formula  space group  case  functional  remark  result
Pt2I3Br2Cl  P1  -  r2SCAN  doubtful  hole effective mass mh* harmonically averaged over directions 3.692 m_e
Ag3ScAs2O7N  P1  middle pair  r2SCAN+rVV10  doubtful  calculated widest DOS gap near the Fermi level EF 1.093 eV
Cd2Pr  -  (10-10) thin film, about 9 Å thick, with Pb for the outermost Cd  PBEsol  -  magnetization M 0.8 μB per atom
WScMg2O6  R3  Sr at the Mg position (Sr_Mg) (site 2 of 2), 1 in 8  PET-OMAD-S (machine-learned potential)  -  substitutional energy 0.1 eV
AgYCaS3  P2_1/m  -  HSE06  -  calculated widest DOS gap near the Fermi level EF 1.928 eV; calculated E_LUMO − E_HOMO 1.928 eV
C54 TiSi2  -  -  r2SCAN  -  mean density of states in a window of roughly ±0.4 eV centred on EF 0.336 states/eV per atom
Rb2Se5  C2/m  -  r2SCAN  -  hole effective mass mh* harmonically averaged over directions 0.537 m_e
Ni2GaS3  Cc  neutral S-on-Ni antisite (site 1 of 2), 36-atom cell, from the pure elements  r2SCAN  -  E_form 2.0 eV